DFT results

formula, space group, system, theory, remark, result
Na6CdCl8, Fm-3m, Na on Cd's site, r2SCAN with HSE06 band edges, further charges may be stable, emission width at 300 K (electron capture at charge 0) 0.75 eV
apatite-type Sr₅V₃O₁₂F, -, Vac_F, r2SCAN with HSE06 band edges, further charges may be stable, emission width at 300 K (hole capture at charge 0) 0.51 eV
orthorhombic Ge₄Se₉, No. 29, "V_Se, Wyckoff position 4a (0.15, 0.3, 0.09)", r2SCAN+rVV10 with HSE06 band edges, further charges may be stable, emission width at 300 K (hole capture at charge -1) 0.41 eV
orthorhombic InSbS₃, No. 62, S_Sb, r2SCAN+rVV10 with HSE06 band edges, -, emission width at 300 K (electron capture at charge 0) 0.36 eV
tetragonal Sc₂TeO₆, No. 136, "N_O, on the 8j site with fractional coordinates 0.31, 0.31, 0.35", r2SCAN with HSE06 band edges, -, emission width at 300 K (electron capture at charge 0) 0.65 eV
2H-WSe₂, No. 194, Si_Se, r2SCAN+rVV10 with HSE06 band edges, -, emission width at 300 K (electron capture at charge 0) 0.27 eV
tetragonal Mg₂TeSe, No. 122, V_Te, r2SCAN+rVV10 with HSE06 band edges, further charges may be stable, emission width at 300 K (hole capture at charge 0) 0.56 eV
orthorhombic Ga₂S₃, No. 44, Cr_Ga, r2SCAN with HSE06 band edges, -, emission width at 300 K (hole capture at charge -1) 0.35 eV